substrate-free ZrO2 film 5 cation layers thick, cut parallel to the (111) plane of the cubic Fm-3m crystal, at -1.5% biaxial strain, bare, held to its symmetry / r2SCAN on r2SCAN+rVV10 geometries (remark: not checked against measurements) / E_rel of the parent bulk at equal strain (ref. unstrained bulk m-phase, P21/c): 186.0 meV per cation
a free-standing (101) film of 8 cation layers cut from polar orthorhombic (Pca21) Hf0.5Zr0.5O2, polar axis c, Hf and Zr in alternate planes, at +1.5% biaxial strain, bare / r2SCAN on r2SCAN+rVV10 geometries (remark: not checked against measurements) / E_rel of the parent bulk at equal strain (ref. unstrained bulk m-phase, P21/c): 66.1 meV per cation
Pca2_1 HfO2 (010) slab in vacuum (6 cation layers), polar axis c, at +1.5% biaxial strain, bare / r2SCAN+rVV10 (remark: not checked against measurements) / E_rel of the parent bulk at equal strain (ref. unstrained bulk m-phase, P21/c): 64.2 meV per cation